amorphous HfO₂ with 6.7 OH/nm², reaction [C5H13O2Si]* + MoCl5 → Cl* + [C5H13O2Si]MoCl4* at a full inhibitor layer of trimethoxy(propyl)silane (bound by Si(nPr)(OMe)3 + H* → SiC5H13O2* + CH4O; 2.5 per nm²), 1.19 nm² cell
functional: rev-vdW-DF2//r²SCAN+rVV10
remark: not checked against measurements; an unconfirmed saddle; one patch of a glass that a learned potential made
TS energy relative to separated reactants: 0.77 eV
ΔE‡ (from the adsorbed state): 1.36 eV

clean (110) surface of tungsten, reaction Si2Cl6 → Si2Cl5* + Cl* at a full inhibitor layer of aniline (bound by aniline → C6H6N* + ½ H2; 2.7 per nm²), 1.48 nm² cell
functional: r²SCAN+rVV10
remark: not checked against measurements; the inhibitors move aside, over an unknown barrier
adsorbed-product state energy with respect to the isolated reactants: -1.02 eV

bare Ru(0001), bis(cyclopentadienyl)dimethylhafnium adsorbed on a full inhibitor layer of aniline (bound by aniline → C6H6N* + ½ H2; 1.9 per nm²), less one molecule per cell,, 1.57 nm² cell, gas at 10 Pa
functional: transition-state theory on rev-vdW-DF2//r²SCAN+rVV10
remark: not checked against measurements; with estimated vibrations
log10 of the equilibrium site occupancy (fraction of sites) by the intact molecule at 250 °C, neglecting reactions: -1.7

bare TiN(100), tris(methylcyclopentadienyl)yttrium adsorbed, 1.16 nm² cell
functional: transition-state theory on optB88-vdW//r²SCAN+rVV10
remark: not checked against measurements
molecular desorption activation energy from the local Arrhenius slope at 250 °C: 1.08 eV
base-10 logarithm of the rate constant for desorption of the intact molecule in s⁻¹ at 150 °C: 5.1
base-10 logarithm of the rate constant for desorption of the intact molecule in s⁻¹ at 250 °C: 7.6
base-10 logarithm of the rate constant for desorption of the intact molecule in s⁻¹ at 350 °C: 9.2
base-10 logarithm of the rate constant for desorption of the intact molecule in s⁻¹ at 450 °C: 10.4

methylated amorphous SiO2 (a model of SiOCH), with 2.8 Si-CH3 and 1.4 OH per nm², reaction O-H* + Ru(acac)2(CO)2 → O-Ru(acac)(CO)2* + Hacac (Ru(acac)2(CO)2 = bis(acetylacetonato)dicarbonylruthenium) at a full inhibitor layer of acetic acid (bound by AcOH + OH* → C2H3O2* + H2O; 0.7 per nm²), 1.45 nm² cell, gas at 10 Pa
functional: transition-state theory on ωB97M-V//r²SCAN+rVV10
remark: not checked against measurements; crowded by its periodic images; from a constrained structure, not a true saddle; one patch of a glass that a learned potential made; the slab may have a lower form; the top may be a constrained point on the way into the layer; with estimated vibrations
lg(r_net / s⁻¹) per site, competing pathways excluded, T = 150 °C: -14.4
lg(r_net / s⁻¹) per site, competing pathways excluded, T = 250 °C: -12.1
lg(r_net / s⁻¹) per site, competing pathways excluded, T = 350 °C: -10.7

clean (111) surface of copper, reaction Ru(tmm)(CO)3 → Ru(tmm)(CO)2* + CO* (Ru(tmm)(CO)3 = tricarbonyl(trimethylenemethane)ruthenium) at a full inhibitor layer of imidazole (bound by imidazole → C3H3N2* + ½ H2; 6.1 per nm²), less one molecule per cell,, 1.48 nm² cell
functional: r²SCAN+rVV10
remark: an unconfirmed saddle
r‡(Ru–C) for the reacting atoms: 2.84 Å
r‡(C–Cu) for the reacting atoms: 1.93 Å